Simulation summary

| Compound | Space group | Case | Method | Average DOS within approximately ±0.4 eV of the Fermi level [states/eV per atom] |
|---|---|---|---|---|
| Pt5Ti | P2/m | - | r2SCAN | 0.771 |
| SbSnTe3 | P21/m | point defect Si(Sb), 1 in every 8 substituted | r2SCAN | 0.398 |
| Mo5NbPt2 | P-4m2 | point defect V(Mo)^0 (site 1 of 2), 32 atoms per supercell | r2SCAN | 0.995 |
| AlCu2Ti3 | P4/mmm | point defect Pt(Cu), 1 in every 8 substituted | r2SCAN | 1.002 |
| ordered Ba0.5Ca0.5Pd5 | Pmmm | point defect Ba(i)^0, 24 atoms per supercell | revTPSS | 0.778 |
| SrPt3P | C2/m | neutral Ar interstitial, 30-atom cell | rev-vdW-DF2 | 0.339 |
| C5NbTa2V2 | R3m | point defect Nb(Ta)^0 (site 2 of 2), 40 atoms per supercell | SCAN+rVV10 | 0.429 |
| Ba2Pd4Sn3Bi | C222 | Ga substituting for Sn (5-fold site), 1 in 9 | r2SCAN | 0.458 |
| InSnSr2 | P21/m | point defect Hf(Sr) (next to 4 In and 3 Sn), 1 in every 16 substituted | r2SCAN | 0.430 |
| ordered Ta0.8Nb0.2Ir | P4/mmm | point defect Ti(Ta) (site 2 of 2), 1 in every 16 substituted | PBEsol | 0.781 |
| CoLa6Pt5Sc3 | C2/m | distant pair | r2SCAN+SOC | 0.922 |
| AgAu2InSb2 | P-4m2 | point defect Li(Ag), 1 in every 4 substituted | HSEsol | 0.288 |